First-principles data

DFT (r2SCAN) predicts that an O atom (bonded to 2 In, 1 Ga and 1 Zn; 3.34 Å from the defect) at an O vacancy (charge +2; the missing O was bonded to 1 In, 2 Ga and 1 Zn; nearest metals In at 2.0 Å, Ga at 2.0 Å, Zn at 2.2 Å, Ga at 2.4 Å and Ga at 3.4 Å) in amorphous 2:3:1 indium-gallium-zinc oxide (remark: not checked against measurements; a learned potential made the glass; includes a lasting rearrangement of the glass; without the cell's charged background, about 0.2 eV higher per unit of positive charge; with the core hole its sign may differ) has an initial-state O 1s binding-energy shift (relative to its element's mean in the defect-free film) of -0.54 eV and an initial-state O 1s binding-energy shift (relative to the same atom without the defect) of -0.38 eV.

harmonic transition-state theory on r²SCAN+rVV10//rev-vdW-DF2 gives the reaction Ni(Me-amd)2* → Ni(CH3NC(CH3)NCH2)(Me-amd)* + H* on Ni/Si-terminated NiSi(111) precovered with 7.8 Ni per nm² (1.54 nm² cell, Me-amd: N,N'-dimethylacetamidinate) (remark: the same calculation in rev-vdW-DF2 missed its lab check on clean surfaces' barriers; the surface itself rearranges; may be too fast, as any rise to the separated fragments isn't counted) a log10 of the forward rate constant in s⁻¹ (200 °C) of 6.3, a log10 of the forward rate constant in s⁻¹ (300 °C) of 7.1, a log10 of the forward rate constant in s⁻¹ (400 °C) of 7.7 and a log10 of the reaction probability per collision from the gas (300 °C) of 0.0.